DFT results

r²SCAN-D4//ωB97X-D3(BJ) run on dissociative ionization of gas-phase GeH2Br by electron impact to give GeHBr⁺ + H + 2e⁻ (remark: not checked against measurements) finished: thermochemical threshold at 0 K = 11.11 eV